Calculated properties

DD-RSH-CAM gives KSnGaF6 [P312, trigonal] a calculated Eg of 7.10 eV.

PET-OMat-S (machine-learned potential) predicts that BeAg2SnSe4 [I-42m, tetragonal] has a ΔHf of -0.35 eV/atom.

LDA predicts that antiperovskite Co3MgC [Pm-3m] has a magnetic moment per atom of 0.17 μB/atom.

PET-MAD-S 1.6 (machine-learned potential) gives Ca2LaAgF8 [I4/mmm, tetragonal] (remark: without LO-TO splitting) a top zone-centre optical mode of 417 cm-1.

r2SCAN+D3(BJ) predicts that CdZnSnSe4 [I-4, tetragonal] (biaxial ε∥ = +2%, (001) plane) has an energy relative to the unstrained structure of 2.921 meV/atom and an average in-plane stress (tensile positive) of 0.846 GPa.

vdW-DF3-opt1 predicts that TaSi5C6 [P3m1, trigonal] has a ΔHf of -0.15 eV/atom.

LAK predicts that WNbS2Te2 [Cm, monoclinic] has a calculated Eg of 0.00 eV.

HSE gives TiRhAg2Al8 [P422] (remark: doubtful: it includes the strain energy of another functional's geometry) a ΔHf of -0.18 eV/atom.

r²SCAN gives LiRbNa2Se2 [P4mm, tetragonal] a cell volume per atom of 28.0 Å3/atom.

LDA+U gives ZnHfO3 [R-3] a cell volume per atom of 10.6 Å3/atom.

HSE predicts that Nb3AlC2N2 [P3m1, trigonal] has a calculated Eg of 0.00 eV.

HSE06+D3(BJ) predicts that LaSe2Cl2 [C2/m, monoclinic] has a highest Γ-point phonon frequency of the simulation cell of 350.9 cm-1.